When orthorhombic Au3CuTiZr (Imm2) is calculated with PET-OMat-S (machine-learned potential), the formation energy is -0.4 eV/atom.
When the (0 1 0) surface plane of orthorhombic S3Sr (Aea2) (8.1-Å-thick slab) is calculated with MACE-MPA-0 (machine-learned potential), the surface energy is 0.2 J/m2.